[rev-vdW-DF2] CH(O)CHCHCHCH ring adsorbed on W(110): d_min(O–W), adsorbate O to surface W = 2.10 Å, d_min(C–W), adsorbate C to surface W = 2.13 Å, O–C bond length in the adsorbate = 1.47 Å, maximum C–C bond distance in the adsorbate = 1.53 Å